Calculated properties

When a (100)-oriented surface of Sb4O5Cl2 [P21/c, No. 14] is calculated with r²SCAN+rVV10, the ionization potential (IP) is 6.83 eV.
We ran r²SCAN+U on tristrontium tungstate [P21/c, No. 14] (temperature: 300) and found that its lattice thermal conductivity along the most conductive direction at 300 K (BTE, r2SCAN+U) is 1.57 W/mK, its r2SCAN+U BTE mean phonon thermal conductivity at 300 K neglecting phonon-isotope scattering is 1.45 W/mK, its r2SCAN+U BTE 4ph share of heat-carrying phonon scattering at T = 300 K is 8.8 %, its mean free path at which the normalized cumulative κ_ph reaches 0.5 at 300 K in r²SCAN+U BTE calculations is 15.8 nm, its BTE-calculated LTC along the a axis at 300 K using r2SCAN+U is 1.36 W/mK and its lattice thermal conductivity along the b axis at 300 K (BTE, r2SCAN+U) is 1.48 W/mK.
We ran r2SCAN meta-GGA on Cs2Ga2TaO5(AsO4) [P21/m, No. 11] and found that its shear modulus G is 40 GPa and its Young's modulus of elasticity is 98 GPa.
We ran AMSET (on r²SCAN's bands) on Ca4MgAl10C10 [C2/m, No. 12] (wavelength: 405, thickness: 400, diameter: 20, bias: 0.8, gap: HSE06, bands: semilocal) and found that its electron mobility (μ_e) in the PD is 123.3 cm²/Vs and its μ_p in the photodiode is 49.8 cm²/Vs.
We ran r2SCAN meta-GGA on the (111) surface of CoNi2Ga7 [I4/mmm] (no spin) and found that its γ_surf is 1.15 J m-2.
In the lab, Se0.5Te0.5 (alloy, P3121) shows an optical gap of 0.75 eV (approximate, nominal composition, optical absorption). When Te3Se3 [R-3, No. 148] is calculated with HSE06 with spin-orbit coupling, the calculated energy gap is 1.61 eV.
We ran r2SCAN meta-GGA on Pb3MoO6 [P-1, No. 2] and found that its calculated smallest valence-to-conduction band separation at the same k-point is 2.77 eV.
When SnP2Se3S3 [R3, No. 146] is calculated with r²SCAN, static, by perturbation theory, the largest static nonlinear optical coefficient d for parallel polarisations is 70.34 pm/V and the powder-averaged static SHG coefficient is 49.78 pm/V.
When RhCuSi [Pnma, No. 62] is calculated with DFT (PBEsol), the bulk modulus B is 178 GPa.
We ran r²SCAN+rVV10 on K2MgSiO4 [Pca21, No. 29] and found that its shear modulus G is 33 GPa and its Young's modulus of elasticity is 86 GPa.
We ran HSE06 hybrid DFT on CaMgSn2S4 [R-3m] and found that its calculated smallest valence-to-conduction band separation at the same k-point is 1.57 eV and its calculated E_g^SOC is 1.48 eV.
When RhSCl [P63mc, No. 186] is calculated with vdW-DF-cx, the mass per unit volume is 4.93 g/cm3 and the formation energy ΔE_cp relative to the most competing phases is 17 meV per atom.
We ran r2SCAN meta-GGA on rutile chromium dioxide and found that its energy width of the hyperbolic regime is 0.00 eV, its chroma √(a*² + b*²) is 10, its CIE L* is 47, its CIELAB a* is 0.00, its color coordinate b* is -10 and its minimum ħω_p over polarizations is 1.93 eV.
When Pb4Sb3 [R-3m, No. 166] is calculated with G0W0@r²SCAN, the inelastic lifetime τ of 2 eV electrons in the G0W0 approximation is 11.2 fs, the λ_IMFP of electrons at an energy of 2 eV (G0W0) is 13.6 nm, the λ_IMFP of electrons at an energy of 5 eV (G0W0) is 2.4 nm, the quasihole lifetime at 2 eV from one-shot GW is 4.7 fs and the G0W0 hole inelastic mean free path at 2 eV is 3.2 nm.
When PbPtSe3 [P21/m, No. 11] is calculated with r²SCAN+rVV10, the heat of formation is -0.37 eV atom⁻¹.
When Li2MgBi [Fm-3m, No. 225] is calculated with G0W0@r²SCAN, the inelastic lifetime τ of 2 eV electrons in the G0W0 approximation is 6.6 fs, the λ_IMFP of electrons at an energy of 2 eV (G0W0) is 6.7 nm, the λ_IMFP of electrons at an energy of 5 eV (G0W0) is 1.8 nm, the quasihole lifetime at 2 eV from one-shot GW is 12.2 fs and the G0W0 hole inelastic mean free path at 2 eV is 8.2 nm.
We ran r2SCAN meta-GGA on MnFeS2 [P-3m1, No. 164] and found that its heat of formation is -0.75 eV atom⁻¹.
We ran r2SCAN meta-GGA on the (20-21) surface of KAg3Au2 [P6/mmm] and found that its work function is 3.53 eV.
When PtSeS [F-43m, No. 216] is calculated with HSE06 hybrid DFT, the calculated energy gap is 1.64 eV.
When ZnGa2GeN4 [Pmn21, No. 31] is calculated with DD-RSH-CAM with spin-orbit coupling, the calculated bandgap difference (lowest direct − fundamental, DD-RSH-CAM) is 0.00 eV.
We ran HSE06 hybrid DFT on Si3As11 [Pm, No. 6] and found that its calculated smallest valence-to-conduction band separation at the same k-point is 1.03 eV and its calculated E_g^SOC is 0.90 eV.
We ran r2SCAN meta-GGA on HfNb4C4N [I4/mmm, No. 139] and found that its shear modulus G is 198 GPa and its Young's modulus of elasticity is 486 GPa.
When Rb2Hg2ZnSnSb4 [P21212, No. 18] is calculated with HSE06 hybrid DFT, the heat of formation is -0.24 eV atom⁻¹.
We ran Boltzmann equation in the hybrid HSE06 on Mg2SeS [P-4m2, No. 115] (temperature: 300) and found that its κ_l,avg (HSE06, T = 300 K) is 19.8 W/mK, its smallest eigenvalue of κ_lat (HSE06, phonon BTE, T = 300 K) is 16.62 W/mK, its κ_ph anisotropy ratio (max/min, 300 K, HSE06-BTE) is 1.28, its average fractional linewidth Γ/ω at T = 300 K from the HSE06 phonon BTE is 0.73 % and its coherence fraction κ_C/κ_L at 300 K (HSE06, BTE) is 0.35 %.
We ran r2SCAN meta-GGA on TbAl2C2 [P-3m1] (remark: 4f moments left out) and found that its magnetic moment per atom is 0.00 μ_B/atom.
We ran r2SCAN meta-GGA on a (010)-oriented surface of Al5RhTe3O18 [Cmm2, No. 35] and found that its ionization potential (IP) is 7.20 eV.
When Hf2ZrB2C2 [R3m] is calculated with DFT (PBEsol), the resistivity of a square wire of width 8 nm at 300 K, including spin-orbit coupling is 37.5 uOhm cm.
When rock-salt scandium monoxide is calculated with r2SCAN meta-GGA, the minimum ħω_p over polarizations is 7.74 eV, the second-highest principal plasma energy divided by the highest is 1, the flat-surface solar absorptance is 9 %, the visible light transmittance of a film 10 nm thick is 67 %, the negative of the ratio of the real to the imaginary part of the permittivity at 633 nm is 6.44 and the reflectance (633 nm) is 92 %.
We ran Boltzmann equation in the hybrid HSE06 on Rb2Si4O9 [P-1, No. 2] (temperature: 300) and found that its κ_l,avg (HSE06, T = 300 K) is 1.29 W/mK, its smallest eigenvalue of κ_lat (HSE06, phonon BTE, T = 300 K) is 0.50 W/mK, its κ_ph anisotropy ratio (max/min, 300 K, HSE06-BTE) is 4.20, its average fractional linewidth Γ/ω at T = 300 K from the HSE06 phonon BTE is 6.71 % and its coherence fraction κ_C/κ_L at 300 K (HSE06, BTE) is 34.80 %.
We ran r2SCAN meta-GGA on the (110) surface of MgAu2O4 [I41/a] (remark: may be polar) and found that its γ_surf is 1.38 J m-2.
We ran HSE06 with independent particles on MgPdO3 [P21/c, No. 14] and found that its Abbe value based on the HSE06 electronic structure is 8.2, its independent-particle optical dielectric constant from the HSE06 band structure is 6.60 and its absorption coefficient α at λ = 193 nm from the HSE06 band structure is 128.63 per μm.
When a (311)-oriented surface of Mg3Ni20B6 [Fm-3m, No. 225] (no spin) is calculated with DFT (PBEsol), the γ_surf is 2.52 J m-2.